Simulation summary

Crystal & Case & Theory & Remark & ⁴⁷Ti quadrupolar coupling constant [MHz] \\
\hline
rutile TiO$_{2}$ & vacancy on the O sublattice (VO), charge 0, spin 1, about C1 symmetry, nucleus: Ti with 6 O at 1.98 to 2.05 Å, 7.52 Å from the atom with the most spin & PBEsol on HSE06 geometries & not checked against measurements & 12.6 \\